First-principles data

WC run on yttrium scandium indium nitride (YSc2InN4) [R-3m, No. 166], (10-10) biaxial strain, ε = +2% finished: theoretical smallest direct gap = 1.400 eV